Computed values

alpha-quartz SiO2, C-Mg pair (C_O–Mg_Si); PBE0 (remark: C_O–Mg_Si(-3) may not be converged); binding energy (> 0 is attractive) for C_O⁻ + Mg_Si²⁻ -> (C_O–Mg_Si)³⁻ -1.93 eV
HfO2 in Pca21, hafnium–oxygen divacancy (V_Hf–V_O); HSE06 hybrid DFT (remark: v_Hf–v_O(-4) may not be converged; v_Hf(-4) may not be converged; v_Hf can rearrange into a lower defect); binding energy (> 0 is attractive) for V_Hf⁴⁻ + V_O⁰ -> (V_Hf–V_O)⁴⁻ 0.22 eV
wurtzite ZnO, S-H pair (S_O–H_i); HSE06 hybrid DFT; binding energy (> 0 is attractive) for EF = Ev + Eg/2 0.10 eV; binding energy (> 0 is attractive) for n-type limit, EF = Ec 0.10 eV; binding energy (> 0 is attractive) for neutral pair from neutral constituents 0.10 eV
ordered Hf0.5Zr0.5O2 in Pc, Sr-Ti pair (Sr_Hf–Ti_Hf), compositionally ordered alloy; r2SCAN meta-GGA (remark: the host may rearrange around Sr_Hf–Ti_Hf(0)); binding energy (> 0 is attractive) for Sr_Hf⁰ + Ti_Hf⁰ -> (Sr_Hf–Ti_Hf)⁰ 0.68 eV